crystal	symmetry	system	method	result
VTl3Se2S2	No. 42	(011) facet	r²SCAN+rVV10	surface energy 0.3 J/m2
sodium tantalate	No. 12	(001) facet	HSE06, as a correction to r²SCAN+rVV10	ionisation energy by HSE06 6.72 eV; electron affinity by HSE06 at the most stable face 1.44 eV
Ga4HgRh5	No. 123	-	r2SCAN	magnetic moment 0.0 μB/atom
Zn2SrN2	No. 164	-	a search for surface states (r²SCAN)	theoretical semilocal surface band gap 0.90 eV
Pd12LaB6	No. 36	-	r2SCAN	volume 14 Å³/atom
Mo2Mg4O9	No. 165	-	r2SCAN	electronic permittivity 5.12; lowest optical vibration at Γ 85 cm⁻¹; highest vibration at Γ, with the longitudinal shift 778 cm⁻¹; mean frequency of the polar vibrations 243 cm⁻¹
Zr4Sr4O11	No. 6	He interstitial defect (He_i)	r2SCAN	binding energy of one added He atom -1.37 eV; volume that one added He atom takes up 3.8 Å³; change of the cell's net moment with one He atom added 0.00 μB
Pd4Lu5Si6	No. 12	-	r2SCAN	volume 18 Å³/atom
Cu3TlTe3	No. 148	-	HSE06	theoretical band gap 0.0 eV
Ir7ZnSr24O48	No. 2	-	r2SCAN	density 6.30 g/cm³; energy above competing phases 33 meV/atom; cohesive energy 5.14 eV/atom
Pd3Sb	Pmma	(221) surface	r2SCAN	work function 4.7 eV
Bi4SiTe7	No. 164	(0001) facet	band alignment in G0W0 (on r²SCAN's bands)	ionisation energy by G0W0 5.56 eV; electron affinity by G0W0 at the most stable face 4.59 eV